First-principles data

free-standing (100) slab of tetragonal (P42/nmc) Hf₀.₅Zr₀.₅O₂ with 8 cation layers, indexed on a 3.6 × 3.6 × 5.2 Å cell, Hf and Zr in alternate planes, 2×1 cell, bare by one-shot HSE06 on r2SCAN+rVV10 orbitals and geometries (remark: not checked against measurements; it may have no barrier to the lower form; only metastable; the k-mesh can miss a band edge) → ionisation energy (face with the higher vacuum level) 7.86 eV, ionisation energy (face with the lower vacuum level) 6.36 eV, electron affinity (face with the higher vacuum level) 3.64 eV, electron affinity (face with the lower vacuum level) 2.14 eV, theoretical band gap (counting any surface states) 4.2 eV
AuAl₂ (gold dialuminide) (Fm3̄m, #225), random substitution of aluminum by gold, 5.8 per 100 lattice sites, or 9% of the Al sites by LDA on PBEsol geometries → density of states at the Fermi level 0.32 states/(eV atom)
monoclinic zirconium(IV) oxide, Ge_Zr, charge -1, spin 1/2, about C1 symmetry, nucleus: O with 3 Zr at 2.10 to 2.17 Å, 2.57 Å from the atom with the most spin by r2SCAN on HSE06 geometries (remark: this charge is never the stable one) → quadrupole coupling eQVzz/h of ¹⁷O 0.54 MHz, net spin on the atom (in its Voronoi cell) 0.072 electrons
gas-phase reaction MoOF → MoO + F by r2SCAN+rVV10//PBE0-D3(BJ) → reaction enthalpy at 298 K 590.1 kJ/mol
the gas-phase dissociative electron attachment e⁻ + BHF2 → BHF⁻ + F by CCSD(T)//ωB97X-D3(BJ) (remark: not checked against measurements) → thermochemical threshold energy at 0 K 7.08 eV
Co + Pt system (two neutral atoms in free space), lowest electronic state found, head-on collision, by centre-of-mass energy by scalar-relativistic Hartree-Fock (remark: not checked against measurements) → distance of closest approach (at 300 eV) 0.864 Å, distance of closest approach (at 1000 eV) 0.651 Å, distance of closest approach (at 3000 eV) 0.4758 Å
amorphous mixed oxide of indium, gallium and zinc in the atomic proportions 2:1:3, O atom (bonded to 2 In, 1 Ga and 1 Zn; 3.06 Å from the defect) at an O vacancy (charge +2; the missing O was bonded to 1 In, 1 Ga and 2 Zn; nearest metals Zn at 2.1 Å, Zn at 2.1 Å, In at 2.4 Å, Ga at 2.6 Å and In at 3.0 Å) by LAK on r2SCAN geometries (remark: such values missed their lab check; a learned potential made the glass) → quadrupole coupling C_Q of ¹⁷O 2.83 MHz
Si (Fd-3m), under a constant hydrostatic pressure of 4 GPa, in shear on (111) along [11-2], other stresses relaxed, stress and strain counted from the hydrostatic state by r²SCAN (remark: not checked against measurements) → ideal shear strength (first peak of the true stress) 8.54 GPa, engineering shear strain at the peak stress 31.5 %
formation of Br⁻ and neutral InBr₂(py) by DEA to InBr₃(py) in the gas phase, py: pyridine by PBE0-D3(BJ)//ωB97X-D3(BJ) (remark: not checked against measurements) → thermochemical threshold energy at 0 K 0.18 eV
clean tungsten (110) surface, HfCl4 adsorbed on a full inhibitor layer of butylphosphonic acid (bound by BuPO3H2 → PC4H10O3* + ½ H2; 5.4 per nm²), less one molecule per cell,, 1.48 nm² cell by r2SCAN+rVV10 (remark: the adsorbed precursor has a lower state, perhaps behind a barrier; the reference layer relaxed to a lower form) → shortest distance from the molecule's Hf to an inhibitor's H 3.08 Å, height of the precursor's Hf above the undisturbed layer's top heavy atom 1.8 Å, net Bader charge of the adsorbed molecule -0.16 e
solution-phase Si-Si bond oxidation of Si(SiH₃)(OH)F-SiH₃ (Si cluster model, oxidizer: H₂O₂, solvent: water), 3 further explicit waters, etchant at 1 mol/L, multistep oxidation by ωB97M-V/SMD//B3LYP-D4 (remark: this method missed its lab check) → gas-phase electronic part of the Gibbs energy barrier at 25 °C -15.1 kJ/mol, continuum solvation part of the Gibbs energy barrier at 25 °C 46.7 kJ/mol, zero-point part of the Gibbs energy barrier at 25 °C 2.9 kJ/mol, thermal enthalpy part of the Gibbs energy barrier at 25 °C -3.7 kJ/mol, entropic (-TΔS) part of the Gibbs energy barrier at 25 °C 60.6 kJ/mol
a-HfO₂ with OH coverage of 6.7 nm⁻², O atom (bonded to H and C; donating an H bond to O) of intact adsorbed HCOOH, coverage 0.84 per nm² by r2SCAN+rVV10 (remark: one small patch, and a learned potential made the glass; at best metastable, as a reacted form is lower) → bond length O-H 1.06 Å, bond length O-C 1.29 Å, hydrogen-bond length from H to its acceptor (donated to O) 1.43 Å, height above the adsorbate-free surface's top heavy atom -0.9 Å
the reactant complex of the gas-phase ligand exchange Rh(C2H4)2(acac) + Al(CH3)3 → Rh(C2H4)2(CH3) + Al(acac)(CH3)2, singlet; acac: acetylacetonate by ωB97X-D3(BJ) → Rh-O distance (bond that the reaction breaks) 2.09 Å, Rh-O Mayer bond order (bond that the reaction breaks) 0.54, Al-C distance (bond that the reaction breaks) 1.98 Å, Al-C Mayer bond order (bond that the reaction breaks) 1.02, Rh-C distance (bond that the reaction forms) 3.05 Å, Rh-C Mayer bond order (bond that the reaction forms) 0.07
rutile TiO₂/GeO₂ (001) superlattice, 3 and 3 cation planes in turn, stress-free, space group Amm2, the ideal rutile cell's axes a ≤ b by GGA-PBEsol (remark: not checked against measurements; undoped rutile TiO2 comes out much too soft) → mean polar displacement of Ti along a 0.089 Å, mean polar displacement of Ti along b 0.089 Å, mean polar displacement of Ti along c 0.000 Å
amorphous mixed oxide of indium, gallium and zinc in the atomic proportions 3:1:2, Zn atom (bonded to 4 O; 3.59 Å from the defect) at an O vacancy holding one H (charge -1; as H on metal; the missing O was bonded to 3 In; nearest metals In at 1.5 Å, In at 2.2 Å, Ga at 2.5 Å, In at 2.7 Å and In at 3.5 Å) by r²SCAN (remark: not checked against measurements; a learned potential made the glass; it may ionize in a larger cell; metals trap two of the electrons, and in HSE06 such forms are almost never as stable as charge +1; includes a lasting rearrangement of the glass; without the cell's charged background, about 0.2 eV higher per unit of positive charge; with the core hole its sign may differ) → initial-state Zn 1s binding-energy shift (relative to its element's mean in the defect-free film) -0.11 eV, initial-state Zn 1s binding-energy shift (relative to the same atom without the defect) 0.05 eV
the reaction Al(CH3)Cl* → AlCl* + CH3* on Al/Rh-terminated RhAl(110) by harmonic transition-state theory on rev-vdW-DF2 (remark: this method missed its lab check on barriers) → log10 of the forward rate constant in s⁻¹ (200 °C) 7.3, log10 of the forward rate constant in s⁻¹ (300 °C) 8.1, log10 of the forward rate constant in s⁻¹ (400 °C) 8.6, log10 of the backward rate constant in s⁻¹ (300 °C, per site at unit coverages) 9.0
the Σ57 (227)[1-10] symmetric tilt grain boundary in fcc Rh by PBEsol + Landauer transport (remark: the same calculation in r2SCAN missed its lab check; may include another fault beside the boundary) → specific resistance 0.336 fΩ m², mean electron reflection probability 44.2 %, Landauer conductance per area 1.316 ×10¹⁵ S/m²
amorphous GaZnO_x (Ga/Zn = 1/1), O atom (neighbours Ga at 1.85 Å (which has 4 O), Ga at 1.85 Å (3 O), Zn at 2.04 Å (4 O); 2.52 Å from the defect) at an O vacancy (charge +1; the missing O was bonded to 2 Ga and 2 Zn; nearest metals Ga at 1.7 Å, Zn at 2.0 Å, Ga at 2.5 Å, Zn at 2.7 Å and Zn at 2.9 Å) by HSE06 on r2SCAN geometries (remark: a learned potential made the glass; this form is never the stable one in HSE06) → net s spin on the atom (in its PAW sphere) 0.010 electrons, net p spin on the atom (in its PAW sphere) 0.056 electrons
unbroken, regular Si-O bond in the vicinity of the a-SiO₂-on-a-InGaZnO₄ interface (model no. 2), 2.1 Å into the amorphous SiO2 from interface 1, total charge 0, reaction: Si-O + HF → Si-F + H-O by HSE (remark: one path at one site in one model; may include a change elsewhere in the stack; not checked against measurements) → energy of the initial state relative to the neutral site alone and HF in the gas 0.10 eV, energy of the transition state relative to the neutral site alone and HF in the gas 1.99 eV, energy of the final state relative to the neutral site alone and HF in the gas 1.20 eV
wurtzite GaN with Yb on 8.33% of the cation sites, stress-free, one quasi-random Ga44Yb4N48 cell, uniform polarization reversal through the layered hexagonal structure by GGA-PBEsol (remark: not checked against measurements) → switching barrier 393.2 meV per formula unit, energy of the reversed state relative to the start, with the dopants left in place 0.1 meV per formula unit, spontaneous polarization (half the charge switched along c) 128.0 μC/cm²
AlSb (aluminium antimonide) (F4̄3m, #216), scandium replacing aluminum at the intrinsic stacking fault on the (111) plane, charge 0 by r2SCAN (VASP) → relaxation volume (far from the fault) 13.1 Å³
gas-phase dissociation GaMe3(AsH3)⁺ → GaMe2(AsH3) + CH3⁺ by ωB97M-V//ωB97X-D3(BJ) (remark: not checked against measurements) → dissociation energy at 0 K 4.96 eV
the reaction Al(N(CH3)2)F* → Al(N(CH3)2)* + F* on Al-terminated Al3Ta(110) by rev-vdW-DF2 (remark: this method puts whole depositions too far uphill) → reaction energy (each species adsorbed separately) 0.79 eV
polar orthorhombic (Pca21) ZrO2 with Al on 6.25% of the cation sites and compensating vacancies on 1.56% of the O sites, stress-free, one quasi-random Zr30Al2O63 cell by GGA-PBEsol (remark: not checked against measurements) → mean optical permittivity 5.39
surface dissociation step CH₂N* + * → HCN* + H* on Al/Sc-terminated Al₃Sc(111) by harmonic transition-state theory on rev-vdW-DF2 (remark: this method missed its lab check on barriers) → log10 of the forward rate constant in s⁻¹ (200 °C) 3.6, log10 of the forward rate constant in s⁻¹ (300 °C) 5.2, log10 of the forward rate constant in s⁻¹ (400 °C) 6.3, log10 of the backward rate constant in s⁻¹ (300 °C, per site at unit coverages) 6.4
amorphous Al₂O₃ with a surface F coverage of 7.2 nm⁻², etch step HBr(g) → Br (on 1 Al) + H (on 1 O) (HBr splitting its H-Br bond, starting over Al and O), 1.11 nm² cell by r2SCAN+rVV10 (remark: one patch of a glass that a learned potential made; the surface is metastable, as it has a lower form; charges from the smooth valence density) → total Bader charge of the atoms that came from the gas (at the transition state) -0.06 e
F interstitial defect in amorphous InGaZnO₄, at a site where it rests at charge -1 as a fluoride ion, with F bonded to Zn at 1.99 Å, Zn at 2.08 Å, Zn at 2.44 Å, Fermi level at the conduction band minimum, against ½F2 by HSE06 (relaxed in HSE06) (remark: a learned potential made the glass; not checked against measurements; one site in one model) → formation energy (charge -1) -2.96 eV
octafluorocyclobutane adsorbed on 4H-SiC(0001), with one H on each top Si atom, coverage 1.02 per nm², intact by r2SCAN+rVV10 (remark: not checked against measurements) → adsorption energy (negative if bound) -0.26 eV
dissociative ionization of gas-phase HCOCl by electron impact to give CHCl⁺ + O + 2e⁻ by ωB97M-V//ωB97X-D3(BJ) (remark: not checked against measurements) → thermochemical threshold energy at 0 K 16.87 eV
dissociative ionization of gas-phase ReBr₄ by electron impact to give ReBr₃⁺ + Br + 2e⁻ by PBE0-D3(BJ)//ωB97X-D3(BJ) (remark: not checked against measurements) → thermochemical threshold energy at 0 K 10.68 eV
gaseous SiCl3(NCO) by PBE0-D3(BJ) → dipole moment 0.47 D, HOMO energy -9.37 eV, theoretical HOMO-LUMO gap 8.73 eV, zero-point energy 52.1 kJ/mol, standard entropy at 298 K 392 J/(mol K), harmonic wavenumber of the strongest infrared band 2417 cm-1
reaction Mo((CH3)3CN)N* → Mo((CH3)3CN)* + N* on Mo/N-terminated β-Mo2N(001) by optB88-vdW//rev-vdW-DF2 (remark: this method puts whole depositions too far uphill; the program warned about an electronic state) → reaction energy (each species adsorbed separately) 0.38 eV